Calculated properties

Compound; Symmetry; System; Functional; Remark; Result
amorphous phase of In-Ga-Zn-O with 2:1:1 cation stoichiometry; -; "In atom (with a share of the trapped electrons; neighbours O at 2.13, 2.24, 2.27 and 2.35 Å; nearest metal Zn at 2.73 Å; 3.96 Å from the defect) at interstitial H (charge -1; as a hydroxyl; nearest metals Ga at 2.4 Å, In at 2.7 Å, In at 2.9 Å, Zn at 2.9 Å and In at 3.1 Å)"; r2SCAN; "such values missed their lab check, which had only other elements; a learned potential made the glass; the structure isn't a minimum in HSE06; it may ionize in a larger cell; metals trap two of the electrons, and in HSE06 such forms are almost never as stable as charge +1; includes a lasting rearrangement of the glass"; "¹¹⁵In quadrupolar coupling constant C_Q -266 MHz; electric-field-gradient (EFG) asymmetry η 0.34"
GaCl₃ on unpassivated, bare Mo(110); -; coverage 0.89 per nm², reacted: split into Ga (on Mo) and 3 × Cl (on Mo), 3 Ga-Cl bonds opened; r2SCAN+rVV10; -; "summed Bader charge over the original adsorbate atoms -2.03 e; work function change upon adsorption -0.20 eV"
monoclinic CaCu₂Sn₂; C2/m; r²SCAN geometry, b < c < a setting; HSE06 + Boltzmann transport with a constant mean free path; not checked against measurements; "transverse orbital magnetoresistance ratio averaged over three axes for field times mean free path of 100 T nm 1.2 %; transverse orbital magnetoresistance ratio averaged over three axes for field times mean free path of 1000 T nm 33 %; orbital contribution to the longitudinal magnetoresistance at Bλ = 100 T nm, averaged over x, y and z 0.49 %; orbital contribution to the longitudinal magnetoresistance at Bλ = 1000 T nm, averaged over x, y and z 14 %"
amorphous phase of In-Ga-Zn-O with 1:3:2 cation stoichiometry; -; "In atom (bonded to 5 O; 2.48 Å from the defect) at an O vacancy (charge 0; the missing O was bonded to 2 In, 1 Ga and 1 Zn; nearest metals In at 1.4 Å, Ga at 1.6 Å, In at 2.5 Å, Zn at 2.6 Å and Ga at 3.7 Å)"; HSE06 on r2SCAN geometries; "such values missed their lab check, which had only other elements; a learned potential made the glass"; ¹¹⁵In quadrupolar coupling constant C_Q 429 MHz
the aqueous equilibrium [BiCl2(H2O)6]⁺ ⇌ [BiCl2(OH)(H2O)2] + 3 H2O + H⁺; -; -; DLPNO-CCSD(T)/CBS//B3LYP-D4 plus ωB97M-V/SMD solvation with no outer waters and a literature proton hydration energy; "the same calculation in ωB97M-V/SMD missed its lab check; the method's mean absolute error on like measurements is 4.4 log units"; pKa (25 °C) -3.8
splitting of CCHCHCHC* into CHCHC* and CHC* on the Al₃Ta(110) surface with aluminum as the outermost layer; -; -; optB88-vdW//rev-vdW-DF2; the same calculation in rev-vdW-DF2 missed its lab check; barrier height from the adsorbed reactant to the transition state 1.54 eV
the aqueous cleavage of the Si-C bond of Si(OSiH3)3-CH3 (a cluster model of a low-k organosilicate) by F⁻; -; 3 further explicit waters, etchant at 1 mol/L, associative path; B3LYP-D4/C-PCM; "this method missed its lab check; B3LYP-D4 and ωB97M-V disagree, so the saddle may be misplaced"; increase in Gibbs energy at 25 °C across the pair of points setting the barrier in ωB97M-V 229.9 kJ mol⁻¹
free-standing ZrO₂ slab (parent phase: non-polar orthorhombic Pbcn, orientation: (101), cation layers: 8); -; indexing cell 5.0 Å × 5.6 Å × 5.2 Å, H₂O uptake of 2 per 41 Å² per side; PBEsol on r2SCAN+rVV10 geometries; not checked against measurements; bulk energy of the parent phase with respect to monoclinic P21/c bulk 159.5 meV per cation
amorphous Si₃N₄ surface with 4.3 NH₂ nm⁻² and 4.3 NH nm⁻²; -; full inhibitor layer of benzenethiol (bound by PhSH + NH2* → C6H5S* + NH3), 1.16 nm² surface unit cell, packing density 3.4 molecules/nm²; optB88-vdW//r2SCAN+rVV10; "r2SCAN+rVV10 missed its lab check on layers' densities and losses; one patch of a glass that a learned potential made; the slab has a lower form; this layer may not form"; "average ΔE of reaction per molecule -0.38 eV; reaction energy for refilling the vacancy left by the most weakly bound molecule -0.17 eV"
NiSi(010) (clean surface, Pnma indexing, b = shortest axis); -; intact adsorbed AlMe3, coverage 0.89 × 10¹⁴ cm⁻²; r2SCAN on r2SCAN+rVV10 geometries; "the thin slab distorts; the surface is metastable, as it has a lower form; at best metastable, as a reacted form is lower"; work function of the adsorbate-covered surface 4.34 eV
alpha-quartz SiO₂; P3₂21; F-F pair (F(O)–F(O)), charge +1, spin 1/2, about C1 symmetry, nucleus: F with 1 Si at 1.59 Å, part of the defect, 2.68 Å from the atom with the most spin; r2SCAN on HSE06 geometries; this charge is never the stable one; site spin magnetisation (Voronoi-cell integration) 0.109 electrons
SiO₂ on (112̄0)-oriented SiC (4H polytype); -; "C atom (bonded to 1 O at 1.45 Å and 3 Si at 1.86 to 1.92 Å; 2.2 Å from the defect's centre; 0.7 Å into the 4H-SiC from the interface) at a Si dangling bond (backed by three C) with added F (charge 0; 0.2 Å into the 4H-SiC from the interface) in a stack"; HSE06; one small model of the interface; ground-state IAO charge of C -0.61 e
wurtzite GaN alloyed with Mg and Ti at 16.7% and 16.7% of the cation sites, respectively; -; (0001) growth plane, 0% biaxial strain, disorder represented by a single quasi-random Ga₃₂Mg₈Ti₈N₄₈ supercell; r2SCAN+rVV10; -; "effective number of nearest neighbors of Ga 3.9; average bond distance of Ga to its bonded neighbors 1.947 Å; effective number of nearest neighbors of Mg 3.9; average bond distance of Mg to its bonded neighbors 2.053 Å; effective number of nearest neighbors of Ti 3.9; average bond distance of Ti to its bonded neighbors 1.924 Å"
gaseous HCOF; -; name: formyl fluoride; ωB97M-V without VV10//ωB97X-D3(BJ); -; electric dipole moment 2.13 D
Si-O bond-breaking step in wet etching of SiO₂ (modeled by the SiF₃-OSiH₃ cluster) by liquid water; -; associative route in pure H₂O, 3 explicit waters in addition to the reactants; r2SCAN-D4/SMD//B3LYP-D4; "this method missed its lab check; in ωB97M-V/SMD it lies below a neighboring minimum, so is no barrier from that side"; G_rel of the 2nd TS (H transfer, 25 °C, reference: reactants at infinite separation) -1.3 kJ mol⁻¹
amorphous In-Zn oxide (In:Zn = 1:5); -; "O atom (bonded to 1 In and 3 Zn; 3.31 Å from the defect) at an O vacancy holding one H (charge +1; as H on metal; the missing O was bonded to 1 In and 4 Zn; nearest metals Zn at 1.8 Å, Zn at 2.2 Å, In at 2.2 Å, Zn at 2.6 Å and Zn at 2.7 Å)"; r2SCAN; "not checked against measurements; a learned potential made the glass; without the cell's charged background, about 0.2 eV higher per unit of positive charge; with the core hole its sign may differ"; "O 1s binding energy shift without final-state effects, relative to the O average in the defect-free film 0.37 eV; O 1s BE shift (initial state only, same atom, defective minus pristine) -0.27 eV"